Simulation summary

CoFe2 [P-3m1] by DFT (r2SCAN) -> formation energy from the elements -0.16 eV/atom
TaB2 [R-3m] by DFT-PBEsol -> formation energy from the elements -0.72 eV/atom [observed: TaB2 (P6/mmm): formation enthalpy = -209.2 kJ/mol (298 K)]
AgK2 [I4/mcm] by DFT (r2SCAN) -> formation energy from the elements 0.11 eV/atom
RuY3Se2 [Immm] by DFT (r2SCAN) -> formation energy from the elements -1.39 eV/atom